{"formula": "(110)-oriented Ru5WSc4 surface", "sg": "P4/mmm, tetragonal", "case": "film 8.9 angstroms in thickness", "xc": "DFT-PBEsol", "surface energy [J m⁻²]": 2.26}
{"formula": "(11-20)-oriented PbScIO6 surface", "sg": "P312, trigonal", "case": "film 5.4 angstroms in thickness", "xc": "mBEEF", "remark": "doubtful: it includes the strain energy of another functional's geometry", "surface energy [J m⁻²]": 1.02}
{"formula": "TaCo3", "sg": "P63/mmc", "case": "(0001) surface, 8.2 Å film", "xc": "EAM (force field)", "surface energy [J m⁻²]": 2.05}
{"formula": "(11-20)-oriented PdPt2LaSi2 surface", "sg": "P-3m1, trigonal", "case": "film 10.5 angstroms in thickness", "xc": "DFT-r2SCAN", "surface energy [J m⁻²]": 1.47}
{"formula": "(110)-oriented AlPtLi2 surface", "sg": "F-43m, cubic", "case": "film 10.6 angstroms in thickness", "xc": "PET-MAD-S 1.6 (machine-learned potential)", "surface energy [J m⁻²]": 1.11}
{"formula": "(100)-oriented HfYSb surface", "sg": "P4/nmm, tetragonal", "case": "film 8.5 angstroms in thickness", "xc": "DFT-r2SCAN", "surface energy [J m⁻²]": 1.43}
{"formula": "MgNiIn", "sg": "Pnma", "case": "(100) surface, 4.3 Å film", "xc": "DFT-r2SCAN", "surface energy [J m⁻²]": 1.07}
{"formula": "LaTi2Ga4", "sg": "I4/mmm", "case": "(101) surface, 12.7 Å film", "xc": "DFT-HSE06", "remark": "doubtful: it includes the strain energy of another functional's geometry", "surface energy [J m⁻²]": 1.34}
{"formula": "(001)-oriented rock-salt SrS surface", "case": "film 17.9 angstroms in thickness", "xc": "DFT (LDA)", "remark": "doubtful: it includes the strain energy of another functional's geometry", "surface energy [J m⁻²]": 0.53}
{"formula": "EuCrO4", "sg": "I41/amd", "case": "(110) surface, 7.7 Å film", "xc": "DFT-r2SCAN", "surface energy [J m⁻²]": 0.61}
{"formula": "(110)-oriented Ti3Te4 surface", "sg": "C2/m, monoclinic", "case": "film 7.1 angstroms in thickness", "xc": "DFT-r2SCAN", "surface energy [J m⁻²]": 0.68}
{"formula": "(100)-oriented HgK2GeSe4 surface", "sg": "I-42m, tetragonal", "case": "film 15.9 angstroms in thickness", "xc": "DFT (LDA)", "remark": "doubtful: it includes the strain energy of another functional's geometry", "surface energy [J m⁻²]": 0.29}
{"formula": "(100)-oriented Al2Ni3Co2 surface", "sg": "C2/m, monoclinic", "case": "film 7.5 angstroms in thickness", "xc": "HISS", "remark": "doubtful: it includes the strain energy of another functional's geometry", "surface energy [J m⁻²]": 1.90}
{"formula": "(100)-oriented PtK2Sb2 surface", "sg": "Cmcm, orthorhombic", "case": "film 6.9 angstroms in thickness", "xc": "PET-OMat-S (machine-learned potential)", "surface energy [J m⁻²]": 0.10}
{"formula": "Mg2SnSiAs4", "sg": "I-4", "case": "(100) surface, 15.0 Å film", "xc": "DFT-PBEsol", "surface energy [J m⁻²]": 0.77}
{"formula": "(010)-oriented TiSnAg2S4 surface", "sg": "Pmn21, orthorhombic", "case": "film 13.1 angstroms in thickness", "xc": "DFT-HSE06", "surface energy [J m⁻²]": 0.12}
{"formula": "(100)-oriented Ga5N2P3 surface", "sg": "Imm2, orthorhombic", "case": "film 5.4 angstroms in thickness", "xc": "DFT (LDA)", "remark": "doubtful: it includes the strain energy of another functional's geometry", "surface energy [J m⁻²]": 1.08}
{"formula": "HfCoSi", "sg": "Pnma", "case": "(001) surface, 7.0 Å film", "xc": "SevenNet-0 (machine-learned potential)", "surface energy [J m⁻²]": 2.30}
{"formula": "SrY2F8", "sg": "C2", "case": "(001) surface, 15.4 Å film", "xc": "TM", "remark": "doubtful: it includes the strain energy of another functional's geometry", "surface energy [J m⁻²]": 0.75}
{"formula": "(11-20)-oriented LuLaO3 surface", "sg": "P3m1, trigonal", "case": "film 5.6 angstroms in thickness", "xc": "PET-OMat-S+D3(BJ) (machine-learned potential)", "surface energy [J m⁻²]": 1.42}
{"formula": "(001)-oriented CuLaGe2 surface", "sg": "Cmcm, orthorhombic", "case": "film 6.3 angstroms in thickness", "xc": "DFT-PBEsol", "surface energy [J m⁻²]": 1.14}
{"formula": "SrMgAgSn2", "sg": "I-4m2", "case": "(100) surface, 9.2 Å film", "xc": "DFT-r2SCAN", "surface energy [J m⁻²]": 0.83}
{"formula": "(311)-oriented Cr surface", "sg": "Im-3m, cubic", "case": "film 6.4 angstroms in thickness", "xc": "DFT-PBEsol", "surface energy [J m⁻²]": 4.02, "lab value": "Cr (bcc, Im-3m): mean surface energy 2.2 J/m²"}
{"formula": "(110)-oriented full-Heusler Co2CrGe surface", "case": "film 6.0 angstroms in thickness", "xc": "WC", "remark": "doubtful: it includes the strain energy of another functional's geometry", "surface energy [J m⁻²]": 2.27}
{"formula": "(110)-oriented Mo2Nb2CN3 surface", "sg": "P2/m, monoclinic", "case": "film 10.2 angstroms in thickness", "xc": "DFT-PBEsol", "surface energy [J m⁻²]": 2.61}
{"formula": "(10-10)-oriented Cu2RhSc3 surface", "sg": "P-3m1, trigonal", "case": "film 7.8 angstroms in thickness", "xc": "SevenNet-l3i5 (machine-learned potential)", "surface energy [J m⁻²]": 1.09}
{"formula": "AgAuAl2O4", "sg": "P-6m2", "case": "(11-20) surface, 4.3 Å film", "xc": "DFT-PBEsol", "surface energy [J m⁻²]": 1.48}
{"formula": "(100)-oriented Co3FeSc4 surface", "sg": "I4/mmm, tetragonal", "case": "film 6.5 angstroms in thickness", "xc": "DFT-HSE06", "remark": "doubtful: it includes the strain energy of another functional's geometry", "surface energy [J m⁻²]": 0.85}
{"formula": "CoAg3Al3", "sg": "R3m", "case": "(11-20) surface, 4.3 Å film", "xc": "DFT-r2SCAN", "surface energy [J m⁻²]": 1.15}
{"formula": "(10-10)-oriented CuCoRu surface", "sg": "P-3m1, trigonal", "case": "film 4.5 angstroms in thickness", "xc": "DFT-r2SCAN", "remark": "doubtful: it includes the strain energy of another functional's geometry", "surface energy [J m⁻²]": 2.38}
{"formula": "(110)-oriented Cr4W surface", "sg": "I4/m, tetragonal", "case": "film 4.6 angstroms in thickness", "xc": "DFT-HSE06", "remark": "doubtful: it includes the strain energy of another functional's geometry", "surface energy [J m⁻²]": 3.93}
{"formula": "Ni5Al", "sg": "Pmmn", "case": "(010) surface, 11.1 Å film", "xc": "SevenNet-0 (machine-learned potential)", "surface energy [J m⁻²]": 2.17}